Q: What does DFT (r2SCAN) give for Ti2ZrN3 (I4/mmm)?
A: The formation energy per atom is -1.92 eV atom⁻¹.

Q: What does DFT (r2SCAN) give for KTlTeSe4 (Cm)?
A: The formation energy per atom is -0.48 eV atom⁻¹.

Q: What does hybrid DFT (HSE06) give for Nb3WO6 (R3)?
A: The formation energy per atom is -1.97 eV atom⁻¹.

Q: What does MACE-MPA-0 (machine-learned potential) give for Ba2Bi2O5 (Ima2)?
A: The formation energy per atom is -1.98 eV atom⁻¹.

Task: estimate the optPBE-vdW result for TiPtS3Se (P3m1).
Answer: formation energy per atom -0.62 eV atom⁻¹

Task: estimate the hybrid DFT (HSE06) result for GePb5C2 (R3m).
Answer: formation energy per atom 0.85 eV atom⁻¹

Task: estimate the r²SCAN+D3(BJ) result for V2W2O11 (R-3m).
Answer: formation energy per atom -2.23 eV atom⁻¹

Task: estimate the rev-vdW-DF2 result for InAl4As2Sb3 (Cm) (remark: doubtful: it includes the strain energy of another functional's geometry).
Answer: formation energy per atom -0.24 eV atom⁻¹

Task: estimate the hybrid DFT (HSE06) result for BaSrLaTaO6 (Cm).
Answer: formation energy per atom -3.18 eV atom⁻¹

Task: estimate the PET-OMat-S (machine-learned potential) result for La3FeSb (P4mm).
Answer: formation energy per atom -0.48 eV atom⁻¹

Q: What does hybrid DFT (HSE06) give for Nb5Zn (Cmmm)?
A: The formation energy per atom is 0.00 eV atom⁻¹.

Task: estimate the rVV10 result for ZrSnPtS6 (P3m1).
Answer: formation energy per atom -0.88 eV atom⁻¹

Q: What does vdW-DF3-opt1 give for GeAs2S2Te2 (R3m)?
A: The formation energy per atom is -0.11 eV atom⁻¹.

Q: What does r²SCAN+rVV10 give for Nb4Si3GeS4 (I-42m)?
A: The formation energy per atom is -0.83 eV atom⁻¹.

Q: What does MACE-MPA-0 (machine-learned potential) give for RbScC2S6 (R-3) (remark: doubtful: it relaxed to a cell whose proportions differ from the given one's by over 8%)?
A: The formation energy per atom is -0.44 eV atom⁻¹.

Task: estimate the PET-MAD-S 1.6 (machine-learned potential) result for CGe7 (P3m1).
Answer: formation energy per atom 0.33 eV atom⁻¹

Task: estimate the r²SCAN+D4 result for K2AgLiTeSe (I212121) (remark: doubtful: it includes the strain energy of another functional's geometry).
Answer: formation energy per atom -1.03 eV atom⁻¹

Q: What does HSE06+D3(BJ) give for PdTaNbS4Se2 (Cm)?
A: The formation energy per atom is -0.99 eV atom⁻¹.

Q: What does WC give for Ba2Ta2O7 (Imma) (remark: doubtful: it includes the strain energy of another functional's geometry)?
A: The formation energy per atom is -3.19 eV atom⁻¹.

Task: estimate the r²SCAN+D3(BJ) result for In2TeMoO8 (Cmmm).
Answer: formation energy per atom -1.70 eV atom⁻¹

Task: estimate the MACE-MPA-0 (machine-learned potential) result for MgAu3 (I4/mmm).
Answer: formation energy per atom -0.40 eV atom⁻¹

Task: estimate the hybrid DFT (HSE06) result for V5S4 (I4/m).
Answer: formation energy per atom -1.08 eV atom⁻¹

Q: What does rSCAN give for Ba3CaAu (Pm-3m)?
A: The formation energy per atom is -0.30 eV atom⁻¹.

Q: What does hybrid DFT (HSE06) give for Zr4PtCu (Cmmm)?
A: The formation energy per atom is -0.47 eV atom⁻¹.